Calculated properties

LAK on r²SCAN geometries predicts that an O atom (bonded to 2 In, 1 Ga and 1 Zn; to 1 In, 1 Ga and 1 Zn without the defect; 3.39 Å from the defect) at interstitial H (charge -1; as a hydroxyl; nearest metals Zn at 2.4 Å, Zn at 2.4 Å, Ga at 2.6 Å, In at 2.9 Å and In at 3.5 Å) in amorphous InGaZnO4 of low density (5.24 g/cm³) (remark: such values missed their lab check; a learned potential made the glass; it may ionize in a larger cell; metals trap two of the electrons, and in HSE06 such forms are almost never as stable as charge +1; the sign means little, as η is near 1) has a C_Q (e²qQ/h) of ¹⁷O of -2.28 MHz.